At the LDA on r²SCAN+rVV10 geometries level, a free-standing (001) slab of antipolar orthorhombic (Pbca) Hf₀.₅Zr₀.₅O₂ with 6 cation layers (indexed on a 10.0 × 5.2 × 5.1 Å cell, Hf and Zr in alternate planes, bare, doped with 2 N for O and 1 O vacancy per 53 Å² cell, dopants in the second cation layer) (remark: not checked against measurements; includes a lasting rearrangement of the host; includes a move of the O vacancy to the surface) shows a dissolution energy of N from NH₃ with formation of H₂O of 2.650 eV per N and a change in vacuum-level discontinuity on dopant incorporation (surface near the dopants minus remote surface) of 0.53 eV.
At the LDA on r²SCAN+rVV10 geometries level, a slab model of the monoclinic HfO₂ (001) surface (P21/c, free-standing, 6 cation layers) (2×1 cell, bare, doped with 1 N for O and 1 F for O per 53 Å² cell, dopants in the middle layers) (remark: not checked against measurements) shows a solution energy of N taking up HF and NH₃ and giving off H₂O of 1.860 eV per N and an abs. change in face-to-face E_vac offset (doped vs. undoped) of 0.41 eV.